DFT results

CsBe₂P₃O₁₀ in C2/c by r²SCAN with spin–orbit coupling -> valence-band spin splitting 0.00 meV, valence-band spin-splitting coefficient α 0.00 eV Å, magnitude of the conduction-band spin splitting 0.00 meV, CB spin-splitting coefficient α 0.00 eV Å
Ba₃TeO₆ in R-3 by r²SCAN with spin–orbit coupling -> valence-band spin splitting 0.00 meV, valence-band spin-splitting coefficient α 0.00 eV Å, magnitude of the conduction-band spin splitting 0.00 meV, CB spin-splitting coefficient α 0.00 eV Å
Cs₂HfTe₃ in Cmcm by r²SCAN with spin–orbit coupling -> valence-band spin splitting 0.00 meV, valence-band spin-splitting coefficient α 0.00 eV Å, magnitude of the conduction-band spin splitting 0.00 meV, CB spin-splitting coefficient α 0.00 eV Å
AcAl₃(BO₃)₄ in R32 by r²SCAN with spin–orbit coupling -> valence-band spin splitting 1 meV, valence-band spin-splitting coefficient α 0.06 eV Å, magnitude of the conduction-band spin splitting 1 meV